Computed values

formula & space group & case & theory & remark & result \\
\hline
Hf4ZrS9Se & P3m1, No. 156 & neutral Hf interstitial, periodic cell with 60 atoms & rev-vdW-DF2 & doubtful & total magnetic moment per cell 0.004 μ_B \\
Hf3SnS4Se4 & P3m1 & Br substituting for S (site 2 of 4), 1 in 12 & r²SCAN+D3(BJ) & doubtful: the moment doesn't fit the electron count, so bands are partly filled on this k-mesh & total magnetic moment per cell 0.560 μ_B; largest atomic spin magnetic moment 0.099 μ_B \\
ordered ZnSe0.125Te0.875 & P3m1, No. 156 & neutral interstitial H, periodic cell with 48 atoms & hybrid DFT (HSE06) & doubtful & total magnetic moment per cell 0.000 μ_B; largest atomic spin magnetic moment 0.026 μ_B \\
wurtzite ZnSe & P6_3mc, No. 186 & substitutional Ge on the Se site, 1/18 substitution & DFT-LDA & doubtful & total magnetic moment per cell 0.244 μ_B; largest atomic spin magnetic moment 0.102 μ_B \\
Li3IrO4 & P-1, No. 2 & neutral Li-site vacancy (site 1 of 2), periodic cell with 32 atoms & DFT (PBEsol) & doubtful & total magnetic moment per cell 0.485 μ_B; largest atomic spin magnetic moment 0.701 μ_B \\
rock-salt CrN & Fm-3m & Ga substituting for Cr, 1 in 16 & HISS & not the ground state; doubtful & total magnetic moment per cell 45 μ_B \\
4H-ZnS & - & substitutional C on the S site (site 1 of 2), 1/16 substitution & DFT-LDA & doubtful: the moment doesn't fit the electron count, so bands are partly filled on this k-mesh & total magnetic moment per cell 1.144 μ_B; largest atomic spin magnetic moment 0.582 μ_B \\
CsAgTeS3 & P2_1/c, No. 14 & substitutional P on the S site (site 3 of 3), 1/12 substitution & DFT (PBEsol) & doubtful & total magnetic moment per cell 0.333 μ_B; largest atomic spin magnetic moment 0.096 μ_B \\
K2AgSb & Cmcm, No. 63 & substitutional Se on the Sb site, dopant: Se, 12.5% & hybrid DFT (HSE06) & doubtful & total magnetic moment per cell 0.250 μ_B; largest atomic spin magnetic moment 0.010 μ_B \\
Mn2CoAl & F-43m, No. 216 & substitutional Ge on the Co site, 1/8 substitution & hybrid DFT (HSE06) & doubtful: the run may have ended in a false, metastable or unconverged electronic or spin state & total magnetic moment per cell 69 μ_B; largest atomic spin magnetic moment 3.953 μ_B \\
monoclinic ZrO2 & P2_1/c, No. 14 & substitutional Sb on the Zr site, 1/16 substitution & DFT-LDA & - & total magnetic moment per cell 0.998 μ_B; largest atomic spin magnetic moment 0.267 μ_B \\
PtN2 & Pa-3 & Nb substituting for Pt, 1 in 8 & DFT (r2SCAN) & - & total magnetic moment per cell 0.999 μ_B; largest atomic spin magnetic moment 0.710 μ_B \\
In2Ga4PAs5 & P3m1 & neutral As-on-Ga antisite (site 3 of 4), 36-atom cell & DFT (r2SCAN) & - & total magnetic moment per cell 0.000 μ_B; largest atomic spin magnetic moment 0.000 μ_B \\
K2BaThS4 & P2/m, No. 10 & substitutional Sb on the S site (next to 2 Ba, 3 K and 1 Th), 1/16 substitution & DFT (PBEsol) & - & total magnetic moment per cell 1 μ_B; largest atomic spin magnetic moment 0.495 μ_B \\
MgCd6Se3Te4 & R3m, No. 160 & substitutional In on the Cd site (site 5 of 6), 1/18 substitution & WC & doubtful: the moment doesn't fit the electron count, so bands are partly filled on this k-mesh & total magnetic moment per cell 0.556 μ_B; largest atomic spin magnetic moment 0.146 μ_B \\
zinc-blende GaN & F-43m & Ir substituting for Ga, 1 in 16 & DFT-LDA & - & total magnetic moment per cell 2 μ_B; largest atomic spin magnetic moment 0.978 μ_B \\
Lu4Zr3O12 & P-1, No. 2 & neutral Zr-site vacancy (site 1 of 2), periodic cell with 38 atoms & DFT (r2SCAN) & doubtful: two programs disagree under PBEsol & total magnetic moment per cell 4 μ_B; largest atomic spin magnetic moment 0.753 μ_B \\
Y2Sc5GaN8 & C222, No. 21 & neutral N interstitial, periodic cell with 32 atoms & MVS & - & total magnetic moment per cell 1 μ_B; largest atomic spin magnetic moment 0.260 μ_B \\
Li4OsH6 & R-3c, No. 167 & substitutional Ir on the Os site, 1/4 substitution & DFT (PBEsol) & doubtful & total magnetic moment per cell 0.406 μ_B; largest atomic spin magnetic moment 0.050 μ_B \\
V2O5 & Cc, No. 9 & neutral O-site vacancy (site 3 of 5), periodic cell with 28 atoms & DFT (r2SCAN) & - & total magnetic moment per cell 2 μ_B \\
Mg3BN3 & P4/mmm, No. 123 & substitutional Mn on the Mg site (5-fold site), 1/24 substitution & PBEsol+U & - & total magnetic moment per cell 5.001 μ_B; largest atomic spin magnetic moment 4.398 μ_B \\
LaO2 & Immm, No. 71 & substitutional Ba on the La site, 1/10 substitution & DFT (r2SCAN) & doubtful & total magnetic moment per cell 0.689 μ_B; largest atomic spin magnetic moment 0.053 μ_B \\
CsCeCdSe3 & Cmcm, No. 63 & substitutional I on the Se site (4-fold site), 1/18 substitution & hybrid DFT (HSE06) & - & total magnetic moment per cell 7 μ_B; largest atomic spin magnetic moment 0.995 μ_B \\
FeCoNiAl & F-43m, No. 216 & neutral Ni-on-Al antisite, periodic cell with 32 atoms & DFT (r2SCAN) & doubtful & total magnetic moment per cell 42.65 μ_B \\
AlB3N4 & P-43m, No. 215 & neutral N-site vacancy, periodic cell with 64 atoms & N12 & - & total magnetic moment per cell 1 μ_B; largest atomic spin magnetic moment 0.108 μ_B \\
Ca2Al2Se5 & P-3m1 & neutral Ca vacancy, 36-atom cell & r²SCAN+D3(BJ) & doubtful & total magnetic moment per cell 0.225 μ_B; largest atomic spin magnetic moment 0.139 μ_B \\
V2OF4 & P-1, No. 2 & substitutional Ti on the vanadium site, 1/8 substitution & WC & - & total magnetic moment per cell 15 μ_B; largest atomic spin magnetic moment 2.506 μ_B \\
Hg2Zn2OF6 & Fd-3m & neutral Zn vacancy, 44-atom cell & PBEsol+D3 & - & total magnetic moment per cell 1.939 μ_B; largest atomic spin magnetic moment 0.344 μ_B \\
beta-AgAlO2 & - & substitutional Ni on the Al site, 1/8 substitution & WC & - & total magnetic moment per cell 3 μ_B; largest atomic spin magnetic moment 1.835 μ_B \\
GdTl9Te6 & I4/m, No. 87 & substitutional Cd on the Tl site (9-fold site), 1/18 substitution & DFT (PBEsol) & doubtful & total magnetic moment per cell 14 μ_B; largest atomic spin magnetic moment 6.922 μ_B \\
Y2Sc2GaN5 & R3m & C substituting for N (next to 3 Ga and 3 Y), 1 in 15 & DFT (r2SCAN) & - & total magnetic moment per cell 1 μ_B; largest atomic spin magnetic moment 0.464 μ_B \\
Pb6SSe4Te & P1, No. 1 & neutral S-on-Pb antisite (next to 6 Se), periodic cell with 36 atoms & DFT (PBEsol) & doubtful: it relaxed to a cell whose proportions differ from the given one's by over 8% & total magnetic moment per cell 0.667 μ_B; largest atomic spin magnetic moment 0.193 μ_B \\